Formula	System	Theory	Remark	Result
pristine Ru(0001)	ordered monolayer of the carboxylic acid C12H24O2 (R-COOH → RCOO* + ½ H2, R = undecyl), 4.54 molecules per nm², 2 per cell	BEEF-vdW on rev-vdW-DF2 geometries	not checked against measurements	energy of reaction per attached molecule starting from the unfunctionalised substrate and the gas (negative if downhill) -1.64 eV; φ (uncoated substrate) 5.23 eV
uncoated TiN(100) substrate	ordered monolayer of the phosphonic acid C12H11O3P (R-PO(OH)2 → RPO3H* + ½ H2, R = biphenyl-4-yl), 3.2 molecules per nm², 2 per cell	optB88-vdW on rev-vdW-DF2 geometries	not checked against measurements	energy of reaction per attached molecule starting from the unfunctionalised substrate and the gas (negative if downhill) -4.00 eV
clean α-Al2O3(0001) surface	ordered monolayer of the amine C12H27N (R-NH2 → RNH2*, R = dodecyl), 3.41 molecules per nm², 2 per cell	r²SCAN+rVV10 on rev-vdW-DF2 geometries	not checked against measurements	energy of reaction per attached molecule starting from the unfunctionalised substrate and the gas (negative if downhill) -2.79 eV
bare monoclinic ZrO2(-111)	ordered monolayer of the amine C4H11N (R-NH2 → RNH2*, R = butyl), 2.25 molecules per nm², 1 per cell	rev-vdW-DF2	not checked against measurements	energy of reaction per attached molecule starting from the unfunctionalised substrate and the gas (negative if downhill) -1.60 eV; area-normalized reaction energy with respect to the uncoated substrate and the vapor (negative values favorable) -3.6 eV/nm²
bare (101)-oriented anatase TiO2 substrate	ordered monolayer of the thiol C18H38S (R-SH → RS* + H*, R = octadecyl, H* on a surface anion), 3.45 molecules per nm², 2 per cell	rev-vdW-DF2	not checked against measurements; protons moved, so the layer isn't quite the equation's product	energy of reaction per attached molecule starting from the unfunctionalised substrate and the gas (negative if downhill) -2.24 eV; area-normalized reaction energy with respect to the uncoated substrate and the vapor (negative values favorable) -7.7 eV/nm²
bare Co(0001)	ordered monolayer of the thiol C11H24S (R-SH → RS* + ½ H2, R = undecyl), 5.44 molecules per nm², 2 per cell	rev-vdW-DF2	not checked against measurements	energy of reaction per attached molecule starting from the unfunctionalised substrate and the gas (negative if downhill) -2.59 eV; area-normalized reaction energy with respect to the uncoated substrate and the vapor (negative values favorable) -14.1 eV/nm²; φ (uncoated substrate) 5.23 eV
unmodified HfO2(-111) in the monoclinic phase	ordered monolayer of the phosphonic acid C11H23O3P (R-PO(OH)2 → RPO3H* + H*, R = undec-10-enyl, H* on a surface anion), 2.29 molecules per nm², 1 per cell	r²SCAN+rVV10 on rev-vdW-DF2 geometries	not checked against measurements; protons moved, so the layer isn't quite the equation's product	energy of reaction per attached molecule starting from the unfunctionalised substrate and the gas (negative if downhill) -4.78 eV
pristine W(110)	ordered monolayer of the thiol C11H22S (R-SH → RS* + ½ H2, R = undec-10-enyl), 3.54 molecules per nm², 1 per cell	r²SCAN+rVV10 on rev-vdW-DF2 geometries	not checked against measurements	energy of reaction per attached molecule starting from the unfunctionalised substrate and the gas (negative if downhill) -3.47 eV; φ (uncoated substrate) 5.01 eV